Compound; Symmetry; System; Functional; Result
YSc4In3N8; Pm; +2% biaxial strain in the (001) plane; PBEsol; "lattice parameter a 5.743 angstrom; b-axis length 3.322 angstrom; unit cell dimension c 10.61 angstrom; mass density 6.032 g/cm³; nearest-neighbor distance averaged over all atoms 2.276 angstrom; shortest In–neighbor distance in the first coordination shell 2.300 angstrom"
monoclinic MnZnSb₂O₇; C2, no. 5; uniaxial strain ε = -1.6% along [010]; LDA; atomic volume 14 Å^3/atom
galaxite (MnAl₂O₄); -; -0.8% (001) biaxial strain; PBEsol; net spin moment 0.0 μB/atom
AlB2-type LuB₂; P6/mmm, no. 191; -; AM05; "electronic density of states near the Fermi level (within about 0.2 eV) 0.296 states/eV per atom; ⟨vF⟩ 6.878 10⁵ m/s"
P2SiWO8; Pm; -; LDA; effective mass of electrons 2.11 mₑ
orthorhombic In₄AlP₂Sb₃; Imm2, no. 44; -0.5% (001) biaxial strain; LDA; "strain energy per atom 0.360 meV/atom; average in-plane stress (tensile positive) -0.395 GPa"
cubic TiGe; F4̄3m, no. 216; -; RPBE; atomic volume 26 Å^3/atom
NbZr2O6; P-3m1; +1% biaxial strain in the (11-20) plane; PET-OMat-S (machine-learned potential); atomic volume 11 Å^3/atom
cubic TiCoMoAl; F4̄3m, no. 216; -; PET-OMat-S (machine-learned potential); E_f 0.0 eV atom⁻¹
trigonal Ga₂AlN₃; P3m1, no. 156; +0.75% (0001) biaxial strain; PBEsol; "lattice parameter a 3.182 angstrom; unit cell dimension c 15.31 angstrom; mass density 5.157 g/cm³; nearest-neighbor distance averaged over all atoms 1.926 angstrom; shortest Al–neighbor distance in the first coordination shell 1.897 angstrom; maximum first-shell Al–neighbour separation r_max 1.924 angstrom"
Ta₃AlC₂ MAX phase; -; -1% (0001) biaxial strain; PET-OMAD-S (machine-learned potential); "strain energy per atom 2.965 meV/atom; average in-plane stress (tensile positive) -3.763 GPa"
orthorhombic Mn₂Fe₃Pt₄Ni₃; Amm2, no. 38; uniaxial strain ε = -1.5% along [001]; PBE; net spin moment 1.6 μB/atom
monoclinic TiMoN₂; Cc, no. 9; -0.75% (100) biaxial strain; PBEsol; calculated VBM–CBM gap 0.0 eV
TaSTe; -; freestanding sheet, isotropic in-plane strain of +4%; SevenNet-0 (machine-learned potential); "strain energy per atom 13.94 meV/atom; avg. in-plane σ2D (tension > 0) 1.513 N/m"
Co2NiIn3; P-3m1; -; PET-OMat-S (machine-learned potential); atomic volume 15 Å^3/atom
In5Bi3; I4/mcm; at 1 GPa; PBE; atomic volume 29 Å^3/atom